First-principles data

GGA-PBEsol run on Mn1 Ta2 V3 [R-3m, rhombohedral] finished: E_form = -0.25 eV per atom
vdW-DF3-opt1 run on Ge1 Mg1 V1 [P4/nmm, tetragonal], P = 6 GPa finished: mean atomic volume = 15.4 Å³/atom
GGA-PBEsol run on ordered Mg0.75Zn0.25O [R-3m, rhombohedral], under uniaxial strain of -0.8% in the [1-100] direction finished: E(ε) − E(0) = 0.586 meV per atom, uniaxial stress (tension positive) = -2.274 GPa
HSE run on Au1 Ga1 Mg1 Se3 [Cm, monoclinic], with the lattice vectors of MgAgGaSe3 finished: calculated energy band gap = 0.71 eV